Calculated properties

P63/mmc Mg(10-11) on R-3m RbTmS2(10-14) was studied in r2SCAN+rVV10, where its shortest distance across equals 2.51 Å and its interface dipole equals 1.48 eV.

Within r2SCAN+rVV10, Fddd TiSi2(010) on I4/mmm Ba2SnO4(001) is found to have a shortest distance across of 1.74 Å and an interface dipole of 3.53 eV.